Calculated properties

1. Al₂PAs(11-20) surface (R3m), film 11.8 angstroms in thickness: MACE-MPA-0 (machine-learned potential) surface energy 0.7 J/m²
2. SnCu₂Au(010) surface (Cmcm), film 9.6 angstroms in thickness: DFT-PBEsol mean distance to the nearest neighbour 2.645 Å, distance between the film's outermost nuclei 8.015 Å, shortest distance between two atoms 2.604 Å
3. GeSiO₄ (Cmmm), neutral O self-interstitial (Oᵢ), cell size N_atoms = 24: HSE06@PBE computed widest gap near the Fermi level 4.625 eV, computed gap between filled and empty levels 4.625 eV
4. Ge₂SSe, neutral vacancy on the Ge sublattice (VGe) (5-fold site) in a sheet, cell size N_atoms = 36: DFT-PBEsol height between the outermost atoms 2.655 Å, mean outward shift of the defect site's first shell of neighbours 0.045 Å, largest shift of a host atom 0.157 Å
5. Nb₂TaZrHfN₅ (Imm2): DFT (LDA) computed band gap 0.0 eV
6. Mg₂AsH (P4/mmm), neutral vacancy on the As sublattice (VAs), 32-atom supercell, referenced to the pure elements: DFT-PBEsol defect formation energy 2.9 eV
7. thallium bismuth sulfide (TlBiS₂) (R-3m), (11-20)-oriented surface, film 8.3 angstroms in thickness: HSE06@PBE computed band gap 2.2 eV [expt.: bulk TlBiS2 (R-3m): band gap = 0.4 eV]
8. rock-salt sodium fluoride: hybrid DFT (HSE06) computed widest gap near the Fermi level 8.432 eV, computed gap between filled and empty levels 8.432 eV [expt.: band gap = 11.6 eV (NaCl structure)]
9. Zr₂SiGe (P2₁/m): PET-OMAD-S (machine-learned potential) shear modulus (Hill average) 79.60 GPa, Young's modulus (Hill average) 198.5 GPa, Poisson's ratio (Hill average) 0.247, longitudinal speed of sound in a polycrystal 5.988 km/s, transverse speed of sound in a polycrystal 3.471 km/s, elastic Debye temperature 439.3 K
10. NiCoSi(010) surface (Pnma), film 7.3 angstroms in thickness: DFT-PBEsol mean distance to the nearest neighbour 2.266 Å, distance between the film's outermost nuclei 5.592 Å, shortest distance between two atoms 2.232 Å
11. SnCdSeTe(11-20) surface (R3m), film 8.5 angstroms in thickness: DFT-PBEsol electron affinity 3.9 eV
12. WZ indium phosphide(10-10) surface, film 7.1 angstroms in thickness: RPBE+D3 electron affinity 3.7 eV [expt.: InP (zinc blende, F-43m): electron affinity = 4.38 eV (300 K)]